Simulation summary

WC run on RbNa2Bi (Fm-3m) finished: shear modulus (Hill average) = 11.50 GPa, Young's modulus (Hill average) = 28.07 GPa, elastic constant C11 = 29.32 GPa, elastic constant C12 = 10.45 GPa, elastic constant C44 = 13.12 GPa, Poisson's ratio (Hill average) = 0.221
SevenNet-l3i5 (machine-learned potential) run on Zr4Ti4CdAg3 (I4mm) finished: shear modulus (Hill average) = 28.47 GPa, Young's modulus (Hill average) = 78.26 GPa, elastic constant C11 = 136.1 GPa, elastic constant C12 = 69.81 GPa, elastic constant C13 = 96.05 GPa, elastic constant C33 = 156.0 GPa